Compound	Space group	Case	Method	Remark	Surface energy [J/m²]
TiMnFeAl(110) surface	F-43m	8.2 Å thick film	MACE-MPA-0 (machine-learned potential)	-	2.2
LaScPd2(110) surface	P4/mmm	9.5 Å thick film	MACE-MPA-0 (machine-learned potential)	-	0.7
TiTaMoCo(110) surface	F-43m	6.5 Å thick film	EAM (force field)	-	1.8
Fe8Pt(100) surface	I4/mmm	17.1 Å thick film	HSE	doubtful: it includes the strain energy of another functional's geometry	1.9
CuSe2	P63/mmc	(10-10) surface, 9.8 Å film	r²SCAN	-	0.2
Ti4RhPd	P4/mmm	(101) surface, 11.6 Å film	HSE12s	doubtful: it includes the strain energy of another functional's geometry	2.4
Sr2FeAuO6(11-20) surface	R-3	5.6 Å thick film	HSE	not the ground state; doubtful: it includes the strain energy of another functional's geometry	0.8
NaTl2CrCl6(11-20) surface	P-3m1	13.8 Å thick film	vdW-DF	doubtful: it includes the strain energy of another functional's geometry	0.2
NbWMo2C2(001) surface	P2_1	6.1 Å thick film	GGA-PBEsol	-	3.5
Y3Cu	P4/mmm	(110) surface, 7.3 Å film	HSE	doubtful: it includes the strain energy of another functional's geometry	1.0
Ru (ruthenium)	R-3m	(0001) surface, 4.3 Å thick film	rev-vdW-DF2	-	2.8
Zr2IrZn(100) surface	P2_1/m	10.1 Å thick film	GGA-PBEsol	-	1.7